Calculated properties

[r2SCAN with HSE06 band edges] LiGaSi2O6 (C2/c), gallium on the silicon site (GaSi) (remark: The perfect crystal gains by a distortion that a defect or a carrier set off in another calculation, so it is probably unstable at 0 K, and these numbers are for the undistorted form): PL band width W(300 K) for electron capture by the 0 state = 0.73 eV
[r2SCAN with HSE06 band edges] w-BN (P63mc), O on N's site: ZPL (h⁺ capture at q = -1) = 5.07 eV, Franck-Condon shift dFC for capture of a hole by a center of charge -1 = 2.79 eV, average vibrational quantum for hole capture by a center of charge -1 = 73 meV, lower-bound estimate of the Huang–Rhys parameter S for hole trapping in charge state -1 = 38.1, classical energy barrier for hole capture by multiphonon emission at charge -1 = 0.47 eV, emission peak energy for radiative hole capture in charge state -1 = 2.29 eV
[HSE06 hybrid DFT] GdTa3O9 (P21/m), (10-1) face, terminated by 2 O, with Gd and O beneath, from the bulk band edges: E_vac − E_CBM = 2.16 eV
[r2SCAN meta-GGA] Bi2Cu2O2TeSe (P4mm), (101) face, Bi-terminated, with O beneath and, on the other side, Bi-terminated, with Cu beneath: γ_avg = 0.42 J/m², mean tensile surface stress τ (in-plane average) = 0.2 N/m
[r2SCAN+U] delafossite AgFeO2 (R-3m), (01-15) face, terminated by a half layer of Ag, with O beneath: surface relaxation Δz of the outer Ag atoms (relative to the slab center, outward positive) = -0.44 Å
[HSE06 hybrid DFT] SrNiRuO6 (C2), (021) surface, ending in 2 O over Ru, from the bulk band edges: E_vac − E_CBM = 5.16 eV
[r2SCAN+rVV10 with HSE06 band edges] CuAlBr4 (P-42c), interstitial copper (Cu_i), equilibrated with the crystal's decomposition phases: ΔHf (EF = E_VBM + Eg/2) = 1.76 eV
[r2SCAN meta-GGA] MgxCr1−xS (x = 0.75) (Fm-3m), randomly substituted solid solution: mean separation between nearest-neighbor magnesium and sulfur atoms = 2.60 Å, mean separation between nearest-neighbor chromium and sulfur atoms = 2.57 Å
[r2SCAN meta-GGA] BaCe2FeS5 (I4/mcm), (001) face, terminated by a half layer of S, with Ce2S beneath and, on the other side, terminated by a half layer of S, with BaFe beneath: γ_avg = 0.72 J/m², mean tensile surface stress τ (in-plane average) = -0.2 N/m
[r2SCAN meta-GGA] Ba2ZnF6 (I4/mmm), (103) face, terminated by a half layer of F, with F and F beneath, from the bulk band edges: E_vac − E_CBM = 1.56 eV
[HSE06 hybrid DFT] SrMg2V2O8 (I41cd), (110) face, terminated by a half layer of O, with O (out of MgV2O4), MgV2O3 (out of MgV2O4), a half layer of O and O beneath, from the bulk band edges: valence band maximum below the vacuum level = 9.80 eV
[r2SCAN meta-GGA] wurtzite AlN, pair made of an yttrium-on-aluminum substitution and a zinc-on-aluminum substitution (YAl–ZnAl): ε(1+/0) − Ev = -0.16 eV, ε(0/1-) − Ev = 0.75 eV
[r2SCAN meta-GGA] YSbF8 (P21/m), (100) surface, ending in F over half a plane of F and Sb, from the bulk band edges: valence band maximum below the vacuum level = 10.12 eV
[r2SCAN with HSE06 band edges] Na2MgSi5O12 (P2/c), lithium-on-magnesium substitution (LiMg): ε(0/1-) − Ev = 2.20 eV, Ec − ε(0/1-) = 4.80 eV
[r2SCAN meta-GGA] Nb5Se4 (I4/m), dilute Sr solute (remark: it replaces Se): enthalpy of solution at saturation = 3.47 eV, relaxation volume ΔV_rel = 5.0 Å³ per solute atom
[r2SCAN+rVV10] CdGe(As1−xPx)2 (x = 0.75) (I-42d), randomly substituted solid solution: mean atomic volume = 22.9 Å³/atom